First-principles data

## Sc3SiSe (space group P21/m), (100) surface, 14.9 Å film
mBEEF results
DOS within ~0.2 eV of EF: 0.812 states/eV per atom

## (110) Rh5NiAl4 surface (space group No. 123), t_film = 6.3 Å
hybrid DFT (HSE06) results
DOS within ~0.2 eV of EF: 0.275 states/eV per atom
spin polarization P close to the Fermi level: 0.94 %
maximum local spin moment: 1.415 μ_B

## ScNbGe (space group No. 129)
DFT-PBEsol results
DOS within ~0.2 eV of EF: 1.035 states/eV per atom

## YGe (space group No. 62)
DFT (LDA) results
DOS within ~0.2 eV of EF: 0.473 states/eV per atom